Calculated properties

1. isolated neutral H–Mg diatomic system, lowest-energy state found, classical scattering from the repulsive branch, as a function of c.m. collision energy: scalar-relativistic PBE0 (remark: not checked against measurements) momentum-transport cross section for collisions at 100 eV 0.562 Å², momentum-transport cross section for collisions at 300 eV 0.204 Å², momentum-transport cross section for collisions at 1000 eV 0.0578 Å²